Computed values

1. orthorhombic TiLa2O5 (space group Pnma), lanthanum self-interstitial (La_i), in the growth that favours it most: r2SCAN with HSE06 band edges (remark: further charges may be stable) defect formation energy at mid-gap -1.41 eV
2. monoclinic Y3LuO6 (space group C2), magnesium at the lutetium position (MgLu), site 4c at 0.25 0.28 0.22, in the growth that favours it most: r2SCAN with HSE06 band edges defect formation energy at mid-gap 0.62 eV
3. trigonal MgCa2O3 (space group P-3m1), vacant calcium site (VCa), in the growth that favours it most: r2SCAN with HSE06 band edges defect formation energy at mid-gap -0.18 eV
4. orthorhombic CoPSe (space group Pbca), chlorine at the selenium position (ClSe), in the growth that favours it most: r2SCAN with HSE06 band edges (remark: further charges may be stable) defect formation energy at mid-gap 1.37 eV
5. tetragonal AlInAg2Te4 (space group I-4), fluorine at the tellurium position (FTe), in the growth that favours it most: r2SCAN+rVV10 with HSE06 band edges (remark: further charges may be stable) defect formation energy at mid-gap 2.19 eV
6. Sr2NdTaO6 (space group P21/c), Sr vacancy, in the growth that favours it most: r2SCAN with HSE06 band edges defect formation energy at mid-gap 0.73 eV
7. SbO2F (space group Cc), F vacancy, in equilibrium with the phases into which the crystal would decompose: r2SCAN with HSE06 band edges (remark: further charges may be stable) defect formation energy at mid-gap 1.09 eV
8. 1T-ZrS2 (space group P-3m1), interstitial Zr, in the growth that favours it most: r2SCAN+rVV10 with HSE06 band edges (remark: further charges may be stable) defect formation energy at mid-gap -2.19 eV